Simulation summary

Ir₇Dy₄Ge₆ (Im3̄m, no. 229) was studied in r²SCAN, where its unscreened intraband plasma energy equals 2.51 eV, its lowest plasmon excitation energy equals 17.66 eV, its solar absorptance α_s (opaque) equals 53 %, its visible light transmittance of a 10 nm film equals 17 % and its mean imaginary dielectric constant ε₂ due to interband transitions at wavelengths of 800 to 2500 nm equals 12.

Within r²SCAN, Ga₂In₃Sr (Immm, no. 71) is found to have an unscreened intraband plasma energy of 4.75 eV, a lowest principal unscreened plasma frequency of 4.24 eV, a lowest plasmon excitation energy of 11.67 eV, a localized surface plasmon resonance quality factor −ε_1/ε_2 at 633 nm of 0.22, a solar absorptance α_s (opaque) of 30 % and a visible light transmittance of a 10 nm film of 15 %.

Within r²SCAN, filled skutterudite Fe₄SmP₁₂ is found to have an unscreened intraband plasma energy of 1.57 eV, a lowest plasmon excitation energy of 21.18 eV, a solar absorptance α_s (opaque) of 57 %, a visible light transmittance of a 10 nm film of 24 % and a mean imaginary dielectric constant ε₂ due to interband transitions at wavelengths of 800 to 2500 nm of 4.5.

ordered Ga₀.₅Al₀.₅ (I4₁/amd, no. 141) was studied in r²SCAN, where its unscreened intraband plasma energy equals 12.53 eV, its lowest principal unscreened plasma frequency equals 12.45 eV, its lowest plasmon excitation energy equals 14.69 eV, its localized surface plasmon resonance quality factor −ε_1/ε_2 at 633 nm equals 2.5, its solar absorptance α_s (opaque) equals 8 % and its visible light transmittance of a 10 nm film equals 7 %.